Computed values

| crystal | system | method | remark | result |
|---|---|---|---|---|
| a free-standing (101) film of 8 cation layers cut from polar orthorhombic (Pca21) Hf0.5Zr0.5O2 | polar axis c, Hf and Zr in alternate planes, with 3 × (O replaced by 2 F) on each face per 37 Å² cell | one-shot HSE06 on r²SCAN+rVV10 orbitals and geometries | not checked against measurements; the k-mesh can miss a band edge | ionisation energy (polarization's positive face) 9.61 eV; ionisation energy (polarization's negative face) 10.57 eV; electron affinity (polarization's positive face) 4.00 eV; electron affinity (polarization's negative face) 4.95 eV; computed band gap (counting any surface states) 5.61 eV |
| a free-standing (211) film of 5 cation layers cut from antipolar orthorhombic (Pbca) HfO2 | indexed on a 10.0 × 5.2 × 5.0 Å cell, at -1.5% biaxial strain, bare | r²SCAN+rVV10 | the same calculation in HSE06 missed its lab check; the k-mesh can miss a band edge | ionisation energy (from the bulk band edge, mean of both faces) 7.75 eV |
| free-standing (011) slab of monoclinic (P21/c) ZrO2 with 10 cation layers | bare | r²SCAN+rVV10 | not checked against measurements; the k-mesh can miss a band edge | ionisation energy (mean of both faces) 6.29 eV; electron affinity (mean of both faces) 2.11 eV; computed band gap (counting any surface states) 4.18 eV |